Calculated properties

| Crystal | Symmetry | Functional | Remark | Enthalpy of mixing ΔH_mix from the Fmm2 end members K₂Na₂MgZn₃P₄ and Rb₂Na₂MgZn₃P₄ [meV per atom] |
|---|---|---|---|---|
| ordered Rb₀.₂₅K₀.₂₅Na₀.₅Mg₀.₂₅Zn₀.₇₅P | Cm | r2SCAN50 | doubtful: it includes the strain energy of another functional's geometry | 3.151 |